First-principles data

formula & symmetry & case & functional & result \\
\hline
Zr₄AlGe₇ & I-4m2 & (001)-oriented surface & the study of adsorption in HSE06 (starting from r2SCAN's structures) & adsorption energy of H by HSE06 0.32 eV; adsorption energy of OH by HSE06 -0.255 eV; adsorption energy of H less that of OH by HSE06 0.58 eV \\
Lu2WO6 & P2/c & neutral W vacancy, W-rich & r²SCAN & defect formation energy 14.2 eV \\